Calculations on the transition state of the gas-phase protolysis MoHCp(CO)3 + CH3OH → MoH(CH3O)(CO)3 + CpH (singlet path) with ωB97X-V yield a breaking molybdenum–carbon bond distance of 2.50 angstrom, a Mayer bond order (MBO) of the Mo–C bond being broken of 0.82, a breaking hydrogen–oxygen bond distance of 1.32 angstrom, a Mayer bond order (MBO) of the H–O bond being broken of 0.30, a bond-forming Mo···O distance of 2.05 angstrom and a Mayer bond order (MBO) of the Mo–O bond being formed of 0.47.
With r²SCAN with HSE06 band edges, we obtain for Moᵢ in rhombohedral lanthanum aluminium oxide (remark: a lower state may be missing; less sure for a partly filled d or f shell; r2SCAN misplaces the host's 4f levels; a charge may not be stable; the host's gap may be too narrow) a transition level ε(-1/-2) measured from the VBM of 5.27 eV and a transition level ε(-1/-2) measured down from the CBM of 0.05 eV.
With r²SCAN, we obtain for substitutional F at the O site in a-InGaZnO with In:Ga:Zn = 10:1:1 (at an O site originally bonded to In at 2.09 Å, In at 2.15 Å, In at 2.26 Å, In at 2.42 Å) (remark: a learned potential made the glass; not checked against measurements; one site in one model; one of its charges may have a lower form; in a larger cell the conduction band may take its electrons; the ion has left its site, so it's more like an interstitial near a neutral vacancy) a transition level ε(+1/-1) measured down from the CBM of -1.13 eV.
Calculations on the gas-phase protolysis Ni(EtCp)2 + CH3OH → Ni(CH3O)(EtCp) + EtCpH (EtCpH: 1-ethylcyclopentadiene) with transition-state theory with Eckart tunneling on ωB97M-V//ωB97X-D3(BJ) (remark: this method missed its lab check on rates) yield a log10(k_∞/cm³ molecule⁻¹ s⁻¹) at 100 °C of -27.2, a log10(k_∞/cm³ molecule⁻¹ s⁻¹) at 200 °C of -24.6, a log10(k_∞/cm³ molecule⁻¹ s⁻¹) at 300 °C of -22.9 and a log10(k_∞/cm³ molecule⁻¹ s⁻¹) at 400 °C of -21.6.
With harmonic transition-state theory on r²SCAN+rVV10//rev-vdW-DF2, we obtain for the reaction RuCl4* + H* → RuCl3* + HCl* on Ru(0001) precovered with 11.8 H per nm² (1.02 nm² cell) (remark: the same calculation in rev-vdW-DF2 missed its lab check on clean surfaces' barriers; the barrier may be too high, as the path starts above the reactants' lowest state; the barrier may be too low, as DFT didn't follow the whole path; DFT didn't follow the whole path; may be too fast, as any rise to the separated fragments isn't counted) a log10(k_f/s⁻¹) at 200 °C, per site at unit coverages of -12.1, a log10(k_f/s⁻¹) at 300 °C, per site at unit coverages of -7.4 and a log10(k_f/s⁻¹) at 400 °C, per site at unit coverages of -4.2.
Calculations on InAlP2 (P-4m2) with Cd on 12.5% of the Al sites (1.4×10²¹ cm⁻³) (ordered alloy, periodic array of neutral dopants, at the undoped r2SCAN lattice, no spin-orbit coupling) with LAK on r²SCAN geometries (remark: not checked against measurements) yield an energy shift of the top of the valence band on doping, with the cores of the host atoms lined up of 0.124 eV, a spectral weight retained by the valence band edge of 90 %, a VBM weight on Cd of 3.4 %, a doping-induced conduction band edge shift (aligned at the host cores) of 0.103 eV, a fraction of spectral weight preserved at the conduction band edge of 96 % and a cadmium character of the conduction band edge of 2.1 %.
Calculations on Ti_Hf–Oᵢ in o-hafnium(IV) oxide in Pca2₁, #29 (charge -1, spin 1/2, about C1 symmetry, nucleus: Ti with 7 O at 1.86 to 2.44 Å, part of the defect, 2.96 Å from the atom with the most spin) with HSE (remark: not checked against measurements; this charge is never the stable one; the electron may be partly the host's own) yield a nuclear quadrupole coupling constant C_Q of ⁴⁷Ti of 39.6 MHz and an asymmetry parameter η of 0.35.
With r²SCAN, we obtain for tungsten impurity atoms dissolved in trinickel silicide in Pm3̄m, #221 (rich limits set by the pure elements or spontaneous vacancies, ignoring other compounds) (remark: not checked against measurements) a Q_int (equilibrium, Ni-rich, from the most stable site) of 6.89 eV and a Q_int (equilibrium, Si-rich, from the most stable site) of 5.62 eV.
Calculations on Be on Si's site next to interstitial O in 4H-SiC in P63mc (in its lowest form at each charge) with HSEsol (remark: its two charges lie on unlike sites or axes; not checked against measurements) yield an acceptor ionization energy (0/-1) of 1.47 eV, a pressure coefficient of the (0/-1) charge transition level with respect to the valence band edge of 22 meV/GPa and a pressure coefficient of E_C − ε(0/-1) of -20 meV/GPa.
Calculations on one HCl molecule in GeSe₂ with an amorphous structure (at one cell's bottleneck, centred 1.69 Å from the nearest atom of the undisturbed glass, closest contact H to Se 2.20 Å) with r²SCAN on r²SCAN+rVV10 geometries (remark: not checked against measurements; a learned potential made the glass; the gas only turns or shifts at the saddle; the barrier is only a lower bound for its path; a lower path may be missing; the top is approximate, as no saddle converged) yield an activation energy for permeation, from the gas phase to the top of the easiest path through the glass of 1.01 eV.
Calculations on H-passivated Ge(111) (one H per top Ge atom) in which 2.4 H/nm² have been swapped for F (1.25 nm² cell) with r²SCAN+rVV10 (remark: from a provisional projection) yield an initial mean ICOHP of intact Ge–Ge backbonds, surface Ge later bonded to 1 added F of -5.29 eV and an ICOHP_avg,after of retained Ge–Ge back bonds for surface Ge coordinated by 1 added F of -5.38 eV.
Calculations on aqueous Ga-N scission with H₂PO₄⁻ as the etching species (Ga(OH)₂(H₂O)-NHGa(OH)₂(H₂O) cluster for GaN) (3 further explicit waters, etchant at 1 mol/L, a path on which the metal first binds the new group) with PBE0-D3(BJ)/SMD//B3LYP-D4 (remark: this method missed its lab check; includes the metal's uptake of water; the metal may hold too few waters; forms with a further bridge, which can be much lower, were left out) yield a relative Gibbs energy of TS1 (Ga-O formation, 25 °C, separated reactants taken as zero) of -2.3 kJ/mol.
Calculations on Ni substituting for Al at the Σ3 (111)[11̄0] symmetric tilt grain boundary in IrAl with the CsCl structure (substituting on the most open Al site, one solute atom per 0.62 nm²) with r²SCAN (remark: not checked against measurements) yield a segregation energy from substitutional solution in the IrAl bulk (negative when the solute is bound) of 0.68 eV.
With r²SCAN with half a core hole, we obtain for an O atom (neighbours Ga at 1.82 Å (which has 4 O), In at 2.17 Å (6 O), Ga at 2.23 Å (6 O), In at 2.28 Å (6 O)) in a-In-Ga-O (cation ratio In:Ga = 2:1) (defect-free, quenched sample 5, rearranged to a lower form, 1 eV broadening, energy scale calibrated to ZnO's measured peak) (remark: such values missed their lab check; a learned potential made the glass) an O K-edge absorption onset at a cross section of 0.25 Mb of 532.42 eV, an O K-edge XAS centroid (528–548 eV) of 538.62 eV, an energy position of peak 1 of 2 in the O K-edge X-ray absorption near-edge structure of 535.1 eV and a photon energy of O K-edge absorption peak 2 of 2 of 540.0 eV.
Calculations on a pair of hydrogen and oxygen interstitials in ruthenium monoaluminide in Pm3̄m, #221 (CsCl type structure, 108-site supercell) with PBEsol on rescaled r²SCAN geometries (remark: not checked against measurements) yield a maximum binding energy among the configurations examined (attraction positive) of 0.015 eV.
Calculations on gaseous Ru(iPrCp) (name: (isopropylcyclopentadienyl)ruthenium) with G0W0@ωB97X-D3(BJ)//ωB97X-D3(BJ) (remark: not checked against measurements) yield a binding energy of occupied level 7 counted down from the HOMO, degenerate levels counted once of 9.2 eV, a binding energy of occupied level 8 counted down from the HOMO, degenerate levels counted once of 9.6 eV, a binding energy of occupied level 9 counted down from the HOMO, degenerate levels counted once of 11.6 eV, a binding energy of occupied level 10 counted down from the HOMO, degenerate levels counted once of 11.7 eV, a binding energy of occupied level 11 counted down from the HOMO, degenerate levels counted once of 12.0 eV and a binding energy of occupied level 12 counted down from the HOMO, degenerate levels counted once of 12.5 eV.
Calculations on Si₂H₆ adsorbed at 4.8 CH₃ nm⁻² precoverage on the Si-terminated tetragonal WSi₂(112) surface (1.24 nm² cell) with RPBE//rev-vdW-DF2 (remark: the same calculation in rev-vdW-DF2 missed its lab check on clean surfaces) yield an adsorption energy E_ads (negative = bound) of 0.18 eV and a ΔΔE_ads vs. clean surface (positive = weaker binding) of -0.03 eV.
Calculations on a freestanding 1.03-nm-diameter nanowire oriented along the [101̄0] direction of Pt-Al compound Pt₂Al₃ in P3̄m1, #164 (38 atoms per repeat, as Al22Pt16) with RPBE on rescaled r²SCAN geometries (remark: this method missed its lab check on elements' work functions) yield an electron work function of 4.46 eV.
Calculations on a Zr atom (bonded to 6 O at 1.94 to 2.64 Å; 2.1 Å from the defect's centre; 4.6 Å into the amorphous ZrO2 from the interface) at an O vacancy (charge +1; spin moment 1 μB; 5.7 Å into the amorphous ZrO2 from the interface) in a stack of amorphous Al₂O₃ capped with amorphous ZrO₂ with r²SCAN ΔSCF on HSE06 geometries (remark: atoms' shifts narrowly missed their lab check; one small model of the interface; the mean of any spin-split line; includes a move of the unpaired electrons, which photoemission may not show) yield a Zr 3d binding energy shift relative to the average inside the defect-free amorphous ZrO₂ of -0.38 eV.
Calculations on the reaction ZrBr* + F* + SiBr4(g) → ZrBr2* + SiFBr3(g) at a top Zr atom (originally bonded to 6 F; already out on the surface, 6.4 Å from its lattice site) on fluorinated monoclinic ZrO2(-111), with 18.0 F per nm² (in a rebuilt form of the surface, 1.33 nm² cell) with RPBE//r²SCAN+rVV10 (remark: not checked against measurements; the surface has many rebuilt forms, and lower ones may exist; the surface is metastable, as it has a lower form) yield a reaction energy of the ligand's uptake of -0.07 eV.
Calculations on the product complex of the gas-phase reaction Hf(CH3O)(MeCp)2(CH3) + HOSiH2OSiH2OH → Hf(OSiH2OSiH2OH)(MeCp)2(CH3) + CH3OH (singlet; path: proton relay through the neighboring OH; second reactant: a molecular model of a pair of neighbouring silanols; surface modeled: silica) with r²SCAN-D4//ωB97X-D3(BJ) (remark: not checked against measurements) yield a ΔH(298 K) relative to separated reactants of -66.6 kJ/mol.
Calculations on an O atom (bonded to 3 In; 3.80 Å from the defect) at interstitial H (charge -1; as H on metal; nearest metals In at 1.8 Å, Ga at 2.4 Å, Ga at 2.9 Å, In at 2.9 Å and Zn at 3.0 Å) in amorphous mixed oxide of indium, gallium and zinc in the atomic proportions 3:2:1 with HSE06 on r²SCAN geometries (remark: such values missed their lab check; a learned potential made the glass; usually not the lowest form at this charge) yield a ¹⁷O QCC (C_Q) of 5.96 MHz.
Calculations on a metal with a share of the trapped electrons at interstitial H (charge -1; with two electrons trapped on metals) in a-In-Ga-O (cation ratio In:Ga = 3:1) with r²SCAN (remark: such values missed their lab check, which had only other elements; a learned potential made the glass; most sites may ionize in a larger cell; some sites aren't minima in HSE06; most sites include a lasting rearrangement of the glass; most sites are probably less stable than at charge +1) yield an unsigned ¹¹⁵In QCC (C_Q), avg. of the 13 sites with In–O CN of 5 of 203 MHz.
Calculations on a Ga atom (bonded to 4 O at 1.81 to 1.92 Å) (the 5th highest in coupling of 6 such) in amorphous Ga-Zn oxide (Ga:Zn = 1:1) (defect-free, quenched sample 3) with HSE06 on r²SCAN geometries (remark: such values missed their lab check; a learned potential made the glass) yield a ⁷¹Ga quadrupole coupling constant (C_Q) of -17.0 MHz.
With harmonic transition-state theory on rev-vdW-DF2, we obtain for the bond scission of adsorbed BF₂ that gives BF* and F* on platinum (111) (remark: this method missed its lab check on barriers) a log10(k_1/s⁻¹), forward step, T = 200 °C of -1.8, a log10(k_1/s⁻¹), forward step, T = 300 °C of 0.7, a log10(k_1/s⁻¹), forward step, T = 400 °C of 2.4 and a log10 of the site-normalized backward rate constant in s⁻¹ at unit coverages, 300 °C of 10.4.
With rev-vdW-DF2, we obtain for the reaction SiH3Cl* → SiH3* + Cl* on Si-terminated TaSi2(10-12) precovered with 7.9 CH3O per nm² (1.53 nm² cell) (remark: this method missed its lab check on clean surfaces' barriers; the layer has a lower arrangement that the search missed; the surface itself rearranges; the search may have missed a lower arrangement of the layer; may include a further rebuilding of the surface; any barrier to entering the layer is left out; no saddle, and the path may rise further) a top of the proposed energy profile, with the gas-phase reactant as the zero of energy of -0.01 eV.
With ωB97M-V with measured sublimation enthalpies and rev-vdW-DF2's formation energy of the solid, we obtain for the reaction CoCp2(g) + 3 Al(C2H5)3(g) → CoAl(s) + 2 AlCp(g) + 6 C2H4(g) + 3 C2H6(g) + 3/2 H2(g) (remark: this method missed its lab check) an enthalpy change of the reaction at 298 K of 2.28 eV.
Calculations on C₂H₅ adspecies on the Al termination of NiAl(100) with RPBE//rev-vdW-DF2 (remark: the same calculation in rev-vdW-DF2 missed its lab check) yield a formation energy with CH₄(g) and H₂(g) as reference states of 1.00 eV.
With r²SCAN+rVV10 on rev-vdW-DF2 geometries, we obtain for an ordered monolayer of the thiol C18H38S (R-SH → RS* + H*, R = octadecyl, H* on a surface anion) on bare tetragonal SrTiO3(001), SrO-ended (4.95 molecules per nm², 3 per cell) (remark: this kind of calculation missed its lab check; such changes were mostly too negative; protons moved, so the layer isn't quite the equation's product) a ΔΦ (vacuum level shift, no band bending) of 2.05 eV.
With transition-state theory on rev-vdW-DF2 with r²SCAN+rVV10's prefactor, we obtain for a single Zr adatom supported on a MoSe₂ monolayer sheet (remark: the same calculation in r2SCAN+rVV10 missed its lab check on barriers; a closer site of lower spin may have been missed; the adatom is metastable, as it's lower once it enters or rearranges the surface) a Γ_hop per path in the easiest direction at 25 °C of 990 s⁻¹, a Γ_hop per path in the easiest direction at 100 °C of 100000 s⁻¹, a Γ_hop per path in the easiest direction at 250 °C of 1.9e+07 s⁻¹ and a Γ_hop per path in the easiest direction at 400 °C of 3.5e+08 s⁻¹.
With LAK + Landauer transport, we obtain for interstitial C at the asymmetric 35.4° grain boundary (1 -4 1)/(-11 -4 5) (Σ27) in fcc Ir (site ranked 134 of 148 from the most stable by a learned potential, 1.06 solute atoms per nm²) (remark: the same calculation in r2SCAN missed its lab check on pure metals' clean boundaries) an excess specific resistance relative to the clean boundary of 0.007 fΩ m², a specific resistance of 0.656 fΩ m², an average electron reflection coefficient, incident from the (1 4̄ 1) grain of 57.2 %, an average electron reflection coefficient, incident from the (1̄1 4̄ 5) grain of 56.4 % and a specific Landauer conductance (per unit area) of 0.8655 ×10¹⁵ S/m².
Calculations on the aqueous cleavage of the Si-O bond of Si(CH=CH2)(CH3)2-OSiH3 (a cluster model of a silylated oxide or low-k film) by acid hydrolysis with H3O⁺ (3 further explicit waters, etchant at 1 mol/L, direct path with no adduct) with PBE0-D3(BJ)/SMD//B3LYP-D4 (remark: this method missed its lab check; probably too high, as the hydronium must stay beside the bond) yield a Gibbs free energy barrier at 25 °C (largest rise from the reactants or any preceding minimum) of 95.0 kJ/mol and a lg(k/s⁻¹) per bond from Eyring theory at 25 °C and c(etchant) = 1 mol/L of -3.9.